Calculated properties

| Compound | Space group | Case | Method | Result |
|---|---|---|---|---|
| Li4UO5 | I4/m | interstitial Li | r²SCAN with HSE06 band edges | charge-state transition level (+/0) referenced to the VBM 2.90 eV; charge-state transition level (+/0) under the CBM 1.13 eV |
| NiAs-type MgTe | P63/mmc | Co on Mg's site | HSE06 hybrid DFT | charge-state transition level (0/-) referenced to the VBM 1.16 eV; charge-state transition level (0/-) under the CBM 0.35 eV |
| α-As₂Te₃ | C2/m, monoclinic | F substituting for Te, 4i site at (0.28, 0, 0.34) | HSE06 hybrid DFT | charge-state transition level (+/-) referenced to the VBM 0.57 eV; charge-state transition level (+/-) under the CBM 0.18 eV |
| β-TaON | P21/c | F on O's site | r²SCAN with HSE06 band edges | charge-state transition level (+/0) referenced to the VBM 3.10 eV; charge-state transition level (+/0) under the CBM 0.02 eV |